DFT results

Crystal	Space group	System	Functional	Remark	Al–Si distance for the 3rd nearest Si atom among the neighbors of Al and of its initial site [Å]	Stretching constant k(Al–Si) for the 3rd nearest Si among atoms neighboring Al or its starting site [eV/Å²]	Distance r(Al–Si) to the 4th nearest Si (counting atoms neighbouring Al or its site before relaxation) [Å]	Stretching constant k(Al–Si) for the 4th nearest Si among atoms neighboring Al or its starting site [eV/Å²]
4H-silicon carbide	P6₃mc	aluminum dopant on a carbon site (Al_{C}), Al_C(h) in 4H, charge state +3, 2 unpaired e⁻, off-center relaxation into an interstitial–vacancy-pair-like geometry	PBEsol	its small supercell probably lowers the symmetry; from a small supercell, whose images affect the defect strongly	2.31	9.1	3.53	1.3